formula & symmetry & case & method & remark & γ_surf [J/m^2] \\
\hline
BaLaSi₂ & Cmcm & (100) facet, t_film = 9.1 Å & HSE06 & doubtful: it includes the strain energy of another functional's geometry & 0.93 \\
K₂NiF₆ & Fm3̄m & (111) facet, t_film = 14.0 Å & HSE06 & - & 0.12 \\
Mg₄NiAu₂ & R3̄m & (101̄0) facet, t_film = 5.2 Å & vdW-DF-cx & doubtful: it includes the strain energy of another functional's geometry & 1.43 \\
BaMgH₄ & Cmcm & (110) facet, t_film = 7.9 Å & PBEsol+D3(BJ) & doubtful: it includes the strain energy of another functional's geometry & 0.81 \\